In6AlAsP2Sb4 [Cm] | PET-MAD-S 1.6 (machine-learned potential) | wavenumber of the lowest-lying optical phonon at the Brillouin zone centre (negative if imaginary) 35.83 1/cm
Sc2Ag2Cu2CdIn [P-4m2, no. 115] | GGA-PBEsol | volume 17 Å³/atom
Ti5Cu3Pt2 [P3m1, no. 156] | PET-OMat-S (machine-learned potential) | volume 15 Å³/atom
ordered In0.375Ga0.625P0.625As0.375 [Pmm2, no. 25] | MACE-MPA-0 (machine-learned potential) | G_H 33.13 GPa | Hill-averaged Young's modulus 85.63 GPa | ν_H 0.292 | Vickers hardness (empirical model) 5.003 GPa | longitudinal wave speed c_L in a polycrystal 4.934 km s⁻¹ | polycrystalline shear wave velocity 2.673 km s⁻¹
Co4NiCu3 [R-3m, no. 166] | PET-OMat-S (machine-learned potential) (remark: without LO-TO splitting) | top zone-centre optical mode 287 1/cm
SrNb2O6 (strontium metaniobate) [P-31m, no. 162], (0001) biaxial strain, ε = -2.4% | r²SCAN | average electron effective mass 1.45 m_0
CdCN2 (cadmium cyanamide) [R-3m, no. 166], (0001) biaxial strain, ε = -0.8% | GGA-PBEsol | computed direct gap E_g,dir 2.408 eV
Zn3STe2 [C222, no. 21], C222 atomic arrangement | PET-OMat-S (machine-learned potential) | volume 24 Å³/atom